Simulation summary

MN12-SX predicts that GaAl2PAs2 (Imm2) has a theoretical band gap of 2.17 eV.
revTPSS gives Ru2NiAl3 (P-3m1) (at 7.5 GPa) a theoretical band gap of 0.00 eV.